With PBEsol, we obtain for M'-LuTaO4 (P2/c) (+2% uniaxial strain along [010], other dimensions held) a mean distance to the nearest neighbour of 1.974 Å, a shortest distance from Lu to its first shell of neighbours of 2.224 Å and a longest distance from Lu to its first shell of neighbours of 2.608 Å.
With r2SCAN, we obtain for Ti4CoNiCu2 (P4mm, #99) (+2.4% biaxial strain parallel to (110)) a density of states within about 0.2 eV of the Fermi level of 0.751 states/eV per atom, a spin polarisation near the Fermi level of -15.17 % and a largest spin moment on one atom of 1.556 μB.
Calculations on Au3In5Sn3Sb (Amm2, #38) with LDA yield a volume of 25 Å³/atom.
With SCAN, we obtain for LiPdSi2 (Cmcm, #63) a density of states within about 0.2 eV of the Fermi level of 0.393 states/eV per atom.
With PBE, we obtain for AgDyO2 (I41/amd, #141) a density of states at the Fermi level of 0.365 states/eV per atom, a spin polarisation near the Fermi level of -96.95 % and a largest spin moment on one atom of 4.829 μB.
With MACE-MPA-0 (machine-learned potential), we obtain for LaY2LuO6 (Cm, #8) a shear modulus (Hill average) of 52.40 GPa, a Young's modulus (Hill average) of 137.1 GPa, a Poisson's ratio (Hill average) of 0.308, a longitudinal speed of sound in a polycrystal of 5.316 km/s, a transverse speed of sound in a polycrystal of 2.801 km/s and an elastic Debye temperature of 381.4 K.
Calculations on PbF2 (P212121) with PBE yield a theoretical band gap of 4.2 eV. Measurements on PbF2 (phase not stated) find a band gap of 5.8 eV (300 K).
Calculations on InAlCuO4 (R3m, #160) with HSE06 yield a largest spin moment on one atom of 0.792 μB.